Computed values

Within DFT (r2SCAN), RuPtGa2 (P4/mmm) (remark: metallic, and in good metals electrons carry most of the heat) is found to have a κ_e (Wiedemann–Franz, 300 K) of 53 W/m·K, a bulk/shear modulus ratio of 3.23, a longitudinal acoustic velocity of 4.83 km s⁻¹, a sound velocity v_T (shear mode) of 2.26 km s⁻¹, a mean sound velocity v_m of 2.54 km s⁻¹, a characteristic Debye temperature Θ of 314 K and a κ_L,min of 0.89 W/m·K. SmGaSb2 (C222_1) was studied in r²SCAN+rVV10 (remark: metallic, and in good metals electrons carry most of the heat), where its charge-carrier thermal conductivity LσT at room temperature calculated with r²SCAN equals 18 W/m·K, its bulk/shear modulus ratio equals 1.71, its longitudinal acoustic velocity equals 4.06 km s⁻¹, its sound velocity v_T (shear mode) equals 2.33 km s⁻¹, its mean sound velocity v_m equals 2.58 km s⁻¹, its characteristic Debye temperature Θ equals 260 K and its κ_L,min equals 0.55 W/m·K. Within DFT (r2SCAN), LaRhSiN (P4/nmm) (remark: metallic, and in good metals electrons carry most of the heat) is found to have a κ_e (Wiedemann–Franz, 300 K) of 19 W/m·K, a bulk/shear modulus ratio of 2.02, a longitudinal acoustic velocity of 6.07 km s⁻¹, a sound velocity v_T (shear mode) of 3.32 km s⁻¹, a mean sound velocity v_m of 3.70 km s⁻¹, a characteristic Debye temperature Θ of 433 K and a κ_L,min of 1.1 W/m·K. Pt2TiGa (P63/mmc) was studied in DFT (r2SCAN) (remark: metallic, and in good metals electrons carry most of the heat), where its κ_e (Wiedemann–Franz, 300 K) equals 24 W/m·K, its bulk/shear modulus ratio equals 3.36, its longitudinal acoustic velocity equals 4.60 km s⁻¹, its sound velocity v_T (shear mode) equals 2.13 km s⁻¹, its mean sound velocity v_m equals 2.40 km s⁻¹, its characteristic Debye temperature Θ equals 283 K and its κ_L,min equals 0.78 W/m·K. NbMoGaC (P-3m1) was studied in DFT (r2SCAN) (remark: metallic, and in good metals electrons carry most of the heat), where its electronic contribution to the thermal conductivity (WF law, PBEsol, 300 K) equals 25 W/m·K, its bulk/shear modulus ratio equals 1.87, its longitudinal acoustic velocity equals 6.43 km s⁻¹, its sound velocity v_T (shear mode) equals 3.59 km s⁻¹, its mean sound velocity v_m equals 4.00 km s⁻¹, its characteristic Debye temperature Θ equals 496 K and its κ_L,min equals 1.3 W/m·K. HfCoGa5 (P4/mmm) was studied in DFT (r2SCAN) (remark: metallic, and in good metals electrons carry most of the heat), where its κ_e (Wiedemann–Franz, 300 K) equals 45 W/m·K, its bulk/shear modulus ratio equals 2.00, its longitudinal acoustic velocity equals 4.79 km s⁻¹, its sound velocity v_T (shear mode) equals 2.62 km s⁻¹, its mean sound velocity v_m equals 2.92 km s⁻¹, its characteristic Debye temperature Θ equals 348 K and its κ_L,min equals 0.89 W/m·K. PrPdCd (P-62m) was studied in DFT (r2SCAN) (remark: metallic, and in good metals electrons carry most of the heat), where its κ_e (Wiedemann–Franz, 300 K) equals 14 W/m·K, its bulk/shear modulus ratio equals 3.10, its longitudinal acoustic velocity equals 3.68 km s⁻¹, its sound velocity v_T (shear mode) equals 1.74 km s⁻¹, its mean sound velocity v_m equals 1.96 km s⁻¹, its characteristic Debye temperature Θ equals 205 K and its κ_L,min equals 0.49 W/m·K. Within DFT (r2SCAN), ordered Hf0.5Ti1.5Pd (P4mm) (remark: metallic, and in good metals electrons carry most of the heat) is found to have a κ_e (Wiedemann–Franz, 300 K) of 34 W/m·K, a bulk/shear modulus ratio of 2.57, a longitudinal acoustic velocity of 5.07 km s⁻¹, a sound velocity v_T (shear mode) of 2.57 km s⁻¹, a mean sound velocity v_m of 2.88 km s⁻¹, a characteristic Debye temperature Θ of 334 K and a κ_L,min of 0.87 W/m·K. Sc3ZnGa3Ge2 (P-62m) was studied in DFT (r2SCAN) (remark: metallic, and in good metals electrons carry most of the heat), where its κ_e (Wiedemann–Franz, 300 K) equals 15 W/m·K, its bulk/shear modulus ratio equals 2.02, its longitudinal acoustic velocity equals 5.10 km s⁻¹, its sound velocity v_T (shear mode) equals 2.78 km s⁻¹, its mean sound velocity v_m equals 3.11 km s⁻¹, its characteristic Debye temperature Θ equals 356 K and its κ_L,min equals 0.88 W/m·K. Within DFT (r2SCAN), Cu4AgSn (F-43m) (remark: metallic, and in good metals electrons carry most of the heat) is found to have a κ_e (Wiedemann–Franz, 300 K) of 61 W/m·K, a bulk/shear modulus ratio of 3.60, a longitudinal acoustic velocity of 4.25 km s⁻¹, a sound velocity v_T (shear mode) of 1.91 km s⁻¹, a mean sound velocity v_m of 2.16 km s⁻¹, a characteristic Debye temperature Θ of 266 K and a κ_L,min of 0.77 W/m·K. Within DFT (r2SCAN), TiW (Amm2) (remark: metallic, and in good metals electrons carry most of the heat) is found to have a κ_e (Wiedemann–Franz, 300 K) of 26 W/m·K, a bulk/shear modulus ratio of 2.75, a longitudinal acoustic velocity of 5.03 km s⁻¹, a sound velocity v_T (shear mode) of 2.49 km s⁻¹, a mean sound velocity v_m of 2.79 km s⁻¹, a characteristic Debye temperature Θ of 330 K and a κ_L,min of 0.87 W/m·K. Sc3IrGa5 (P-62m) was studied in DFT (r2SCAN) (remark: metallic, and in good metals electrons carry most of the heat), where its κ_e (Wiedemann–Franz, 300 K) equals 27 W/m·K, its bulk/shear modulus ratio equals 1.56, its longitudinal acoustic velocity equals 5.33 km s⁻¹, its sound velocity v_T (shear mode) equals 3.13 km s⁻¹, its mean sound velocity v_m equals 3.47 km s⁻¹, its characteristic Debye temperature Θ equals 399 K and its κ_L,min equals 0.96 W/m·K. Ga2Al (C2/m) was studied in DFT (r2SCAN) (remark: metallic, and in good metals electrons carry most of the heat), where its electronic contribution to the thermal conductivity (WF law, PBEsol, 300 K) equals 100 W/m·K, its bulk/shear modulus ratio equals 2.50, its longitudinal acoustic velocity equals 4.49 km s⁻¹, its sound velocity v_T (shear mode) equals 2.29 km s⁻¹, its mean sound velocity v_m equals 2.57 km s⁻¹, its characteristic Debye temperature Θ equals 297 K and its κ_L,min equals 0.76 W/m·K. SrPtZn (P6_3/mmc) was studied in DFT (r2SCAN) (remark: metallic, and in good metals electrons carry most of the heat), where its κ_e (Wiedemann–Franz, 300 K) equals 74 W/m·K, its bulk/shear modulus ratio equals 2.53, its longitudinal acoustic velocity equals 3.48 km s⁻¹, its sound velocity v_T (shear mode) equals 1.77 km s⁻¹, its mean sound velocity v_m equals 1.98 km s⁻¹, its characteristic Debye temperature Θ equals 206 K and its κ_L,min equals 0.48 W/m·K. Within DFT (r2SCAN), YMn2Si2 (I4/mmm) (remark: metallic, and in good metals electrons carry most of the heat) is found to have an electronic contribution to the thermal conductivity (WF law, PBEsol, 300 K) of 24 W/m·K, a bulk/shear modulus ratio of 1.43, a longitudinal acoustic velocity of 6.80 km s⁻¹, a sound velocity v_T (shear mode) of 4.09 km s⁻¹, a mean sound velocity v_m of 4.53 km s⁻¹, a characteristic Debye temperature Θ of 537 K and a κ_L,min of 1.3 W/m·K. Within DFT (r2SCAN), SmAg2Ge2 (I4/mmm) (remark: metallic, and in good metals electrons carry most of the heat) is found to have a κ_e (Wiedemann–Franz, 300 K) of 45 W/m·K, a bulk/shear modulus ratio of 1.99, a longitudinal acoustic velocity of 4.26 km s⁻¹, a sound velocity v_T (shear mode) of 2.34 km s⁻¹, a mean sound velocity v_m of 2.60 km s⁻¹, a characteristic Debye temperature Θ of 286 K and a κ_L,min of 0.68 W/m·K. Ca2PdAu (P4/mmm) was studied in DFT (r2SCAN) (remark: metallic, and in good metals electrons carry most of the heat), where its κ_e (Wiedemann–Franz, 300 K) equals 67 W/m·K, its bulk/shear modulus ratio equals 2.32, its longitudinal acoustic velocity equals 3.59 km s⁻¹, its sound velocity v_T (shear mode) equals 1.88 km s⁻¹, its mean sound velocity v_m equals 2.10 km s⁻¹, its characteristic Debye temperature Θ equals 221 K and its κ_L,min equals 0.51 W/m·K. Ti3Rh2In3 (P-62m) was studied in DFT (r2SCAN) (remark: metallic, and in good metals electrons carry most of the heat), where its κ_e (Wiedemann–Franz, 300 K) equals 13 W/m·K, its bulk/shear modulus ratio equals 2.16, its longitudinal acoustic velocity equals 5.18 km s⁻¹, its sound velocity v_T (shear mode) equals 2.77 km s⁻¹, its mean sound velocity v_m equals 3.09 km s⁻¹, its characteristic Debye temperature Θ equals 354 K and its κ_L,min equals 0.88 W/m·K. Ta2PtAl3 (R-3m) was studied in DFT (r2SCAN) (remark: metallic, and in good metals electrons carry most of the heat), where its κ_e (Wiedemann–Franz, 300 K) equals 40 W/m·K, its bulk/shear modulus ratio equals 1.53, its longitudinal acoustic velocity equals 5.63 km s⁻¹, its sound velocity v_T (shear mode) equals 3.33 km s⁻¹, its mean sound velocity v_m equals 3.69 km s⁻¹, its characteristic Debye temperature Θ equals 441 K and its κ_L,min equals 1.1 W/m·K. Within DFT (r2SCAN), V5In (Cmmm) (remark: metallic, and in good metals electrons carry most of the heat) is found to have a κ_e (Wiedemann–Franz, 300 K) of 13 W/m·K, a bulk/shear modulus ratio of 1.69, a longitudinal acoustic velocity of 5.88 km s⁻¹, a sound velocity v_T (shear mode) of 3.38 km s⁻¹, a mean sound velocity v_m of 3.76 km s⁻¹, a characteristic Debye temperature Θ of 454 K and a κ_L,min of 1.2 W/m·K. NiIr7 (Fm-3m) was studied in DFT (r2SCAN) (remark: metallic, and in good metals electrons carry most of the heat), where its electronic contribution to the thermal conductivity (WF law, PBEsol, 300 K) equals 83 W/m·K, its bulk/shear modulus ratio equals 1.69, its longitudinal acoustic velocity equals 5.47 km s⁻¹, its sound velocity v_T (shear mode) equals 3.15 km s⁻¹, its mean sound velocity v_m equals 3.49 km s⁻¹, its characteristic Debye temperature Θ equals 432 K and its κ_L,min equals 1.1 W/m·K. Hf2PbC (hafnium lead carbide) (P6_3/mmc) was studied in DFT (r2SCAN) (remark: metallic, and in good metals electrons carry most of the heat), where its κ_e (Wiedemann–Franz, 300 K) equals 44 W/m·K, its bulk/shear modulus ratio equals 1.61, its longitudinal acoustic velocity equals 4.29 km s⁻¹, its sound velocity v_T (shear mode) equals 2.50 km s⁻¹, its mean sound velocity v_m equals 2.77 km s⁻¹, its characteristic Debye temperature Θ equals 315 K and its κ_L,min equals 0.75 W/m·K. Within DFT (r2SCAN), YPdGa (Pnma) (remark: metallic, and in good metals electrons carry most of the heat) is found to have a κ_e (Wiedemann–Franz, 300 K) of 17 W/m·K, a bulk/shear modulus ratio of 3.74, a longitudinal acoustic velocity of 4.32 km s⁻¹, a sound velocity v_T (shear mode) of 1.92 km s⁻¹, a mean sound velocity v_m of 2.16 km s⁻¹, a characteristic Debye temperature Θ of 239 K and a κ_L,min of 0.62 W/m·K. HoTe3 (Cmcm) was studied in r²SCAN+rVV10 (remark: metallic, and in good metals electrons carry most of the heat), where its charge-carrier thermal conductivity LσT at room temperature calculated with r²SCAN equals 24 W/m·K, its bulk/shear modulus ratio equals 1.88, its longitudinal acoustic velocity equals 3.23 km s⁻¹, its sound velocity v_T (shear mode) equals 1.80 km s⁻¹, its mean sound velocity v_m equals 2.01 km s⁻¹, its characteristic Debye temperature Θ equals 193 K and its κ_L,min equals 0.40 W/m·K. Within DFT (r2SCAN), Ca2Pd3Si (R-3m) (remark: metallic, and in good metals electrons carry most of the heat) is found to have a κ_e (Wiedemann–Franz, 300 K) of 61 W/m·K, a bulk/shear modulus ratio of 2.59, a longitudinal acoustic velocity of 4.92 km s⁻¹, a sound velocity v_T (shear mode) of 2.48 km s⁻¹, a mean sound velocity v_m of 2.79 km s⁻¹, a characteristic Debye temperature Θ of 315 K and a κ_L,min of 0.80 W/m·K. Within DFT (r2SCAN), KHg2 (Imma) (remark: metallic, and in good metals electrons carry most of the heat) is found to have a κ_e (Wiedemann–Franz, 300 K) of 13 W/m·K, a bulk/shear modulus ratio of 2.70, a longitudinal acoustic velocity of 1.77 km s⁻¹, a sound velocity v_T (shear mode) of 0.88 km s⁻¹, a mean sound velocity v_m of 0.99 km s⁻¹, a characteristic Debye temperature Θ of 93 K and a κ_L,min of 0.20 W/m·K. Sr2PdGe (Amm2) was studied in DFT (r2SCAN) (remark: metallic, and in good metals electrons carry most of the heat), where its κ_e (Wiedemann–Franz, 300 K) equals 10 W/m·K, its bulk/shear modulus ratio equals 2.67, its longitudinal acoustic velocity equals 3.45 km s⁻¹, its sound velocity v_T (shear mode) equals 1.72 km s⁻¹, its mean sound velocity v_m equals 1.93 km s⁻¹, its characteristic Debye temperature Θ equals 187 K and its κ_L,min equals 0.41 W/m·K. LaYZnGa (F-43m) was studied in DFT (r2SCAN) (remark: metallic, and in good metals electrons carry most of the heat), where its κ_e (Wiedemann–Franz, 300 K) equals 14 W/m·K, its bulk/shear modulus ratio equals 1.65, its longitudinal acoustic velocity equals 4.24 km s⁻¹, its sound velocity v_T (shear mode) equals 2.45 km s⁻¹, its mean sound velocity v_m equals 2.72 km s⁻¹, its characteristic Debye temperature Θ equals 278 K and its κ_L,min equals 0.60 W/m·K. antiperovskite Mn3PtN (Pm-3m) was studied in DFT (r2SCAN) (remark: metallic, and in good metals electrons carry most of the heat), where its electronic contribution to the thermal conductivity (WF law, PBEsol, 300 K) equals 6.1 W/m·K, its bulk/shear modulus ratio equals 1.61, its longitudinal acoustic velocity equals 5.11 km s⁻¹, its sound velocity v_T (shear mode) equals 2.97 km s⁻¹, its mean sound velocity v_m equals 3.30 km s⁻¹, its characteristic Debye temperature Θ equals 421 K and its κ_L,min equals 1.1 W/m·K. Experimentally, YPd3 (Pm-3m) has a Debye temperature of 312 K (polycrystal, calorimetric, low-temperature specific heat). L12 YPd3 was studied in DFT (r2SCAN) (remark: metallic, and in good metals electrons carry most of the heat), where its κ_e (Wiedemann–Franz, 300 K) equals 110 W/m·K, its bulk/shear modulus ratio equals 2.36, its longitudinal acoustic velocity equals 4.67 km s⁻¹, its sound velocity v_T (shear mode) equals 2.43 km s⁻¹, its mean sound velocity v_m equals 2.72 km s⁻¹, its characteristic Debye temperature Θ equals 314 K and its κ_L,min equals 0.80 W/m·K. LaAuGe (P6_3mc) was studied in DFT (r2SCAN) (remark: metallic, and in good metals electrons carry most of the heat), where its κ_e (Wiedemann–Franz, 300 K) equals 6.7 W/m·K, its bulk/shear modulus ratio equals 2.01, its longitudinal acoustic velocity equals 3.90 km s⁻¹, its sound velocity v_T (shear mode) equals 2.13 km s⁻¹, its mean sound velocity v_m equals 2.38 km s⁻¹, its characteristic Debye temperature Θ equals 245 K and its κ_L,min equals 0.55 W/m·K. Ba2Pt (R-3m) was studied in r²SCAN+rVV10 (remark: metallic, and in good metals electrons carry most of the heat), where its charge-carrier thermal conductivity LσT at room temperature calculated with r²SCAN equals 33 W/m·K, its bulk/shear modulus ratio equals 2.37, its longitudinal acoustic velocity equals 2.04 km s⁻¹, its sound velocity v_T (shear mode) equals 1.06 km s⁻¹, its mean sound velocity v_m equals 1.18 km s⁻¹, its characteristic Debye temperature Θ equals 100 K and its κ_L,min equals 0.18 W/m·K.